At the HSE06 on r2SCAN geometries level, an O atom (bonded to 3 Ga; 3.30 Å from the defect) at an O vacancy (charge 0; the missing O was bonded to 3 Ga; nearest metals Ga at 1.4 Å, Ga at 1.6 Å, Ga at 2.3 Å, Zn at 3.2 Å and Ga at 3.3 Å) in amorphous gallium-zinc oxide (2:1 Ga:Zn) (remark: such values missed their lab check; a learned potential made the glass) shows an oxygen-17 quadrupolar coupling C_Q of 4.58 MHz.
According to ωB97M-V//ωB97X-D3(BJ), the gas-phase reaction Si(OCH3)3(CH2CH2CH3) + cyclo[OSiH2OSiH2OSiH2] → Si(OCH3)2(CH2CH2CH3)(OSiH2OSiH2OSiH2OCH3) (second reactant: a molecular model of a siloxane ring of three Si; surface modeled: silica) (remark: not checked against measurements; a lower saddle may exist) has a TS enthalpy at 298 K relative to separated reactants (singlet pathway, step 2 of 2) of 32.8 kJ mol⁻¹.
According to DFT-r2SCAN, the antiphase boundary on (0 0 1) with displacement vector 1/2[1 0 0] in fluorite NiSi2 has a largest Voronoi-vertex distance to the nearest nucleus of 2.33 Å.
According to ωB97M-V//r2SCAN+rVV10, AlMe2F adsorbed on hydroxylated α-Al2O3(0001), with 15.3 bridging OH per nm² (non-dissociative adsorption, θ = 0.73 nm⁻²) (remark: not checked against measurements; counts from the monomer, though the vapour can be largely dimers) has an adsorption energy (negative if bound) of -2.02 eV.
At the DFT-r2SCAN level, rhenium on a ruthenium site at a coherent twin boundary (CTB) on (111) in Ru (space group Fm-3m, #225) (remark: this method missed its lab check) shows a change in fault energy per 1% of sites, estimated for a dilute random solid solution of -5.6 mJ/m².
According to scalar-relativistic r2SCAN, an isolated pair of neutral S and In atoms (lowest electronic state found, spin-unrestricted) has a mean-square total spin ⟨S²⟩ at a distance of 0.25 Å of 0.75, a mean-square total spin ⟨S²⟩ at a distance of 0.3 Å of 0.75, a mean-square total spin ⟨S²⟩ at a distance of 0.35 Å of 0.75, a mean-square total spin ⟨S²⟩ at a distance of 0.4 Å of 3.76, a mean-square total spin ⟨S²⟩ at a distance of 0.5 Å of 0.76 and a mean-square total spin ⟨S²⟩ at a distance of 0.6 Å of 0.75.
According to DFT-HSE06, N on O's site next to N on O's site in beta-Ga2O3 (space group C2/m) (charge -1, spin 1/2, on the O site with 3 Ga at a mean 1.87 Å and the O site with 3 Ga at a mean 1.87 Å, about C2h symmetry, nucleus: N with 3 Ga at 1.85 to 1.90 Å, part of the defect and with the most spin, mean of 2 alike) (remark: this charge is never the stable one) has a l = 1 component of the spin population in the atom's PAW sphere of 0.333 electrons.
At the DFT-HSE06 level, an interstitial H atom near the interface of Al2O3 with Al0.25Ga0.75N(0001) (amorphous Al2O3 side of interface 1, 3.8 Å in, Al0.25Ga0.75N Ga face (0001), bonds to 1 O when q = +1, to 2 Al when q = -1) (remark: one site in one model; a metastable level; this method missed its lab check) shows an ε(0/-1) − E_VBM, Al0.25Ga0.75N of 1.43 eV, an energy from the 0/-1 defect transition level up to the Al0.25Ga0.75N CBM of 2.29 eV, a 0/-1 CTL referenced to the VBM of amorphous Al2O3 of 1.95 eV and an E_CBM(a-Al2O3) − ε(0/-1) of 3.48 eV.
At the r2SCAN+rVV10 level, the reaction SiHCl* → SiH* + Cl* (decomposition of an adsorbed fragment; the group's Cl moves to a surface Si atom that is two bonds from its site) bridging the two atoms of one dimer (Si and Si) on Si(001)-(2×1), bare except at the reaction site (in-plane supercell area 2.36 nm²) shows a zero-point energy difference between transition state and initial state of -0.03 eV and a ΔZPE of reaction of -0.01 eV.
At the r2SCAN+rVV10 level, an antipolar Pbca Hf0.5Zr0.5O2 (211) slab in vacuum (5 cation layers) (hkl relative to a 10.0 Å × 5.2 Å × 5.1 Å cell, alternating Hf and Zr cation planes, each surface covered with 4 H2O per 90 Å² cell) (remark: not checked against measurements) shows an E_rel w.r.t. monoclinic P21/c bulk and H2O(g) at 0 K of 157.0 meV per cation and an E_rel of the parent crystal (reference: bulk monoclinic P21/c) of 21.6 meV per cation.
According to transition-state theory on r2SCAN+rVV10, tricarbonyl(trimethylenemethane)ruthenium adsorbed on a full inhibitor layer of 3-hexyne (bound by hexyne → C6H9* + ½ H2; 3.4 per nm²), less one molecule per cell, on bare Co(0001) (1.47 nm² cell, gas at 10 Pa) (remark: not checked against measurements; the reference layer relaxed to a lower form; with estimated vibrations) has a log10 of the equilibrium fractional coverage by the intact molecule at 250 °C, ignoring reactions of -4.9.
At the r2SCAN with half a core hole level, an O atom (neighbours Zn at 1.93 Å (which has 4 O), Zn at 1.94 Å (4 O), In at 2.08 Å (5 O), In at 2.37 Å (6 O)) in a-In–Ga–Zn–O with cation ratio In:Ga:Zn = 4:1:1 (melt-quench model no. 1, without defects, 1 eV smearing, energy calibration from the experimental ZnO peak position) (remark: such values missed their lab check; a learned potential made the glass) shows a photon energy at which the O K-edge absorption cross section first reaches 0.25 Mb of 531.97 eV, a centroid energy of the O K-edge absorption spectrum between 528 and 548 eV of 538.69 eV, a photon energy of the 1st of 2 absorption maxima at the oxygen K edge of 534.6 eV and an O K-edge absorption peak energy (2nd of 2 peaks) of 537.7 eV.
According to LAK on r2SCAN geometries, an In atom (bonded to 5 O; to 6 O without the defect; 3.50 Å from the defect) at interstitial H (charge -1; as H on metal; nearest metals In at 1.8 Å, In at 2.0 Å, Ga at 2.4 Å, In at 2.9 Å and In at 3.5 Å) in amorphous indium-gallium oxide (3:1 In:Ga) (remark: such values missed their lab check, which had only other elements; a learned potential made the glass; usually not the lowest form at this charge; includes a lasting rearrangement of the glass) has a ¹¹⁵In quadrupolar coupling constant C_Q of -180 MHz.
At the DFT-HSE06 level, H interstitial in amorphous InGaZnO4 (cooling rate 270 K/ps) (EF at the CBM, referenced to ½H2) (remark: a learned potential made the glass; not checked against measurements) shows an inter-sample standard deviation of the defect formation energy at its most stable site, charge +1 of 0.16 eV and a sample-to-sample spread (1σ) in the formation energy at the most stable site for charge -1, taking only the hydride form for charge -1 of 0.19 eV.
According to HSE06 ΔSCF on r2SCAN+rVV10 geometries, a surface C atom (bonded to 3 H; 1.3 Å below the adsorbate-free surface's top heavy atom) beside reacted atomic Cl (bonded to the surface, from which CH3 came loose) on amorphous SiO2 surface at a coverage of 4.1 Si-CH3 groups per nm² (coverage 0.69 × 10¹⁴ cm⁻²) (remark: its lab check passed, but had no case like this; one small patch, and a learned potential made the glass; other products may be lower; about the mean of a spin-split line) has an EB(C 1s) (adsorbate-free surface E_vac = 0, calibrated to one experimental line) of 290.36 eV.
At the DFT-PBEsol level, tetragonal (P42/nmc) ZrO2 with Sr on 6.25% of the cation sites and compensating vacancies on 3.12% of the O sites (clamped to the polar phase's (111) plane at 0% biaxial strain, in its own lowest orientation, one quasi-random Zr30Sr2O62 cell) (remark: not checked against measurements) shows a mean electronic dielectric constant of 5.42.
At the ωB97M-V//ωB97X-D3(BJ) level, the gas-phase dissociative ionization e⁻ + GeH2Et → GeHEt + H⁺ + 2 e⁻ (remark: not checked against measurements) shows a 0 K thermochemical limit for the reaction of 15.76 eV.
According to ωB97M-V without VV10//ωB97X-D3(BJ), gaseous TaCl3I (name: trichloroiodotantalum) has a μ of 0.33 D.
At the PBEsol with a finer k-mesh on r2SCAN+rVV10 geometries level, a ferroelectric Pca2_1 Hf0.5Zr0.5O2(001) film sandwiched between Re(0001) electrodes under short-circuit conditions (cation-ordered monodomain film of 8 cation layers, hcp Re electrodes strained to the film lattice, sharp interfaces, P relative to cubic fluorite) (remark: the same calculation in r2SCAN+rVV10 missed its lab check; the electrode is strained by up to 5.5%; includes any change in the interface's bonding) shows an electron barrier change ΔΦn upon polarization switching (away from the electrode minus toward it) of -0.54 eV.
At the B3LYP-D4/C-PCM with no outer waters level, the aqueous [Sb(C4H3O6)(OH)]⁻ ion (distorted trigonal pyramidal, singlet, ligand bound by 1 alcohol O and 1 carboxyl O, protonated at alcohol O; ligand, in any protonation state: L-tartrate) shows a largest harmonic wavenumber of 3507 1/cm.
At the DD-RSH-CAM level, Sb on Si's site in HfSiO4 (space group I41/amd) (remark: a charge may not be stable; this method missed its lab check on levels) shows a photoluminescence linewidth at 300 K for recombination of a valence-band hole with the defect in charge state 0 of 0.88 eV.
At the PBE0-D3(BJ) on r2SCAN+rVV10 geometries level, the reaction Si-N + HCl → Si-Cl + H-N of one molecule with one Si-N bond in glassy Si3N4 (one scissile bond of 1.66 Å chosen for a low-energy product, 4 N around the attacked Si, 3 Si around the leaving N at 113° and 121° to the scissile bond) (remark: the same calculation in r2SCAN+rVV10 missed its lab check on reaction energies; a learned potential made the glass; other bonds change too; the molecule splits at another bond first; the attacked bond doesn't fully break) shows a reaction energy relative to the gas-phase molecule and the pristine glass (negative = exothermic) of -0.36 eV.
According to rev-vdW-DF2//r2SCAN+rVV10, an inhibitor layer of chlorotrimethylsilane (bound by SiMe3Cl → SiC3H9* + Cl*) on clean W(110) surface (in-plane cell area 1.48 nm²) (remark: r2SCAN+rVV10 missed its lab check on layers' densities and losses; its electronic state is in doubt) has a ΔE per molecule added, θ = 0 → 0.7 nm⁻² of -2.08 eV, a ΔE per molecule added, θ = 0.7 → 1.3 nm⁻² of -2.19 eV, a ΔE per molecule added, θ = 1.3 → 2 nm⁻² of -2.01 eV and a ΔE per molecule added, θ = 2 → 2.7 nm⁻² of -0.28 eV.
At the scalar-relativistic CCSD(T) level, a free pair of neutral silicon and calcium atoms (b = 0 trajectory on the lowest electronic state found, as a function of relative translational energy) (remark: not checked against measurements) shows a minimum interatomic separation R_min in a collision at 1 eV of 2.118 Å, a minimum interatomic separation R_min in a collision at 3 eV of 1.902 Å, a minimum interatomic separation R_min in a collision at 10 eV of 1.525 Å, a minimum interatomic separation R_min in a collision at 30 eV of 1.235 Å, a minimum interatomic separation R_min in a collision at 100 eV of 0.951 Å and a minimum interatomic separation R_min in a collision at 300 eV of 0.666 Å.
At the ωB97X-D3(BJ) level, gaseous 2-C4F8 (name: (E)-octafluoro-2-butene) shows a zero-point vibrational energy (ZPVE) of 1.289 eV.
At the DFT (LDA) level, monoclinic P21/c Hf0.5Zr0.5O2 with 6.25% cation-site Ni doping and 3.12% of O sites vacant for charge compensation (cell and ions relaxed to zero stress, single Hf15Zr15Ni2O62 SQS cell) (remark: not checked against measurements) shows an E − E_Pca2_1 of -42.5 meV per formula unit.
At the optB88-vdW//rev-vdW-DF2 level, CCHCHCHCCHC(ads) → CHCCHCHCHC(ads) + C(ads) on Rh(211) (remark: not checked against measurements) shows a surface reaction energy ΔE, each adsorbate in its own cell of -0.39 eV.
According to rev-vdW-DF2, Ag in place of one Co atom 4.1 Å below the Al/Co-terminated CoAl(110) surface has a vertical position of Ag above the clean surface's outermost atoms of -4.09 Å, an Ag off-centering distance of 0.05 Å, an Ag–Al nearest-neighbour distance of 2.55 Å, an Ag–Co nearest-neighbour distance of 2.82 Å, an Ag Bader charge of -1.52 e and a largest shift in a host atom's position of 0.17 Å.
At the LAK ΔSCF on r2SCAN geometries level, an In atom (with a share of the trapped electrons; neighbours O at 2.12, 2.18, 2.31 and 2.33 Å; nearest metal In at 3.03 Å; 3.92 Å from the defect) at interstitial H (charge -1; as a hydroxyl; nearest metals In at 2.6 Å, In at 2.6 Å, In at 2.8 Å, In at 2.9 Å and In at 3.0 Å) in a-In–Ga–Zn–O with cation ratio In:Ga:Zn = 10:1:1 (remark: not checked against measurements; a learned potential made the glass; it may ionize in a larger cell; metals trap two of the electrons, and in HSE06 such forms are almost never as stable as charge +1; includes a lasting rearrangement of the glass; without the cell's charged background, about 0.2 eV higher per unit of positive charge) shows a ΔEB(In 3d) with respect to the pristine-film In average of -0.29 eV.
At the r2SCAN+rVV10 level, the band of the bend of OH bonded to two Hf (the higher in wavenumber of 2 such; one mode per cell) at the reacting site before the step O-H* + SiMe2(NMe2)2 → O-SiMe2(NMe2)* + HNMe2 on hydroxylated m-HfO2(-111) with 2.3 terminal and 2.3 bridging OH groups per nm² (1.3 nm² per periodic cell) (remark: not checked against measurements) shows a per-cell infrared absorption intensity for light polarized normal to the surface of 0.4 km/mol.
According to r2SCAN-D4//ωB97X-D3(BJ), the gas-phase dissociative electron attachment e⁻ + Ge(OMe)3 → Ge(OMe)2 + OCH3⁻ (remark: not checked against measurements) has a 0 K thermochemical limit for the reaction of 0.12 eV.
At the scalar-relativistic ωB97M-V level, an isolated pair of neutral Al and Sn atoms (lowest electronic state found, classical scattering by the repulsive part of the potential, by centre-of-mass energy) (remark: not checked against measurements) shows a transport cross section at 100 eV of 3.83 Å², a transport cross section at 300 eV of 2.32 Å² and a transport cross section at 1000 eV of 1.18 Å².